Calculated properties

## V2CoPt8 in C2/m
r²SCAN results
abs(m_spin) on V (SOC): 1.07 μB
abs(m_spin) on Co (SOC): 2.20 μB
total ms (with SOC): 0.44 μB per formula unit

## Fe6RhPt5 in #71
r²SCAN results
mean net atomic charge of Fe from Bader analysis: 0.76 e
mean net atomic charge of Rh from Bader analysis: -0.47 e
mean net atomic charge of Pt from Bader analysis: -0.82 e

## Zr2TiSe6 in #12
GW (G0W0 from HSE06) results
calculated Eg (direct): 1.00 eV
spectral weight of the quasiparticle peak at the VBM: 0.77
quasiparticle weight at the conduction band minimum: 0.74
calculated energy gap including spin-orbit interaction: 0.77 eV
calculated lowest direct energy gap with spin–orbit effects: 0.84 eV

## NbV2MoTe8 in #25
r2SCAN+rVV10 results
NN V–Te separation: 2.71 angstrom
NN Mo–Te separation: 2.73 angstrom
NN Nb–Te separation: 2.78 angstrom

## Ca3Pt2As3 in #63
r²SCAN results
CIE L*: 71
CIE 1976 a* coordinate: -1
b*: 1
chroma C*: 2

## HeZn6O6 in Pm-3
HSE results
calculated Eg (direct): 3.06 eV
calculated energy gap including spin-orbit interaction: 3.04 eV

## Cs2CuSb in #63
r2SCAN+rVV10 results
formation energy relative to the convex hull: 44 meV/atom
energy of cohesion: 2.54 eV/atom
theoretical density: 4.80 g cm⁻³
heat of formation with spin-orbit effects included: -0.418 eV/atom

## MoIr7 in #225
r²SCAN results
calculated energy gap including spin-orbit interaction: 0.00 eV

## K3ErBi2Te6 in #12
r2SCAN+rVV10 results
effective electron mass in the b direction: 0.29 m0
me*[100]: 0.30 m0
electron effective mass perpendicular to the ab plane: 9.8 m0

## Y2AuGe2 in P4/mbm
r²SCAN results
C_abs/V of a small sphere in water (400–700 nm): 14 μm²/μm³
C_abs/V of a small sphere in water (700–1350 nm): 5.6 μm²/μm³

## RhTi6S12 in C2/m
r²SCAN results
mean interband ε″ (800–2500 nm): 15

## Sr2MnTeO6 in #14
r2SCAN+U results
occupation n_3d per Mn atom: 5.2
normalized first moment of the occupied Mn 3d projected density of states about the VBM: -2.60 eV
occupation n_5s per Te atom: 0.7
normalized first moment of the occupied Te 5s projected density of states about the VBM: -10.58 eV
occupation n_5p per Te atom: 1.2
normalized first moment of the occupied Te 5p projected density of states about the VBM: -6.71 eV

## NdNi4B in #191
r²SCAN results
width of the hyperbolic frequency range: 0.00 eV
mean interband ε″ (800–2500 nm): 45

## Y6AuZn2 in #71
r²SCAN results
imaginary part of the dielectric constant due to interband transitions at 3 eV: 6.8
imaginary part of the dielectric constant due to interband transitions at 5 eV: 5.0

## MgZr2Ag in P4mm
r²SCAN results
NN Mg–Ag separation: 2.83 angstrom
NN Zr–Ag separation: 3.04 angstrom
shortest Zr–Zr distance: 3.13 angstrom

## Ba2ScPt4Sn3 in P-4m2
r²SCAN results
spectral position of the reflectivity minimum: 560 nm
dip reflectance: 42 %